Computed values

We ran r²SCAN on Sc5Ag3 [P4/mmm] and found that its average formation energy E_f for a vacancy set is 1.51 eV. We ran r²SCAN on YRuIn2 [Cmcm] and found that its average formation energy E_f for a vacancy set is 1.35 eV. When MoFe14Co [Cmmm] is calculated with r²SCAN, the average formation energy E_f for a vacancy set is 1.54 eV. When Mn3Ir [P6_3/mmc] is calculated with r²SCAN, the average formation energy E_f for a vacancy set is 1.72 eV. When BaSrAuGe3 [Fmmm] is calculated with r²SCAN, the average formation energy E_f for a vacancy set is 1.47 eV. When ZrCu2Zn9 [I41/amd] is calculated with r²SCAN, the average formation energy E_f for a vacancy set is 0.70 eV. We ran r²SCAN on Pd2Cu5Al [Pbam] and found that its average formation energy E_f for a vacancy set is 1.17 eV. We ran r²SCAN on TiW [Fd-3m] and found that its average formation energy E_f for a vacancy set is 2.37 eV.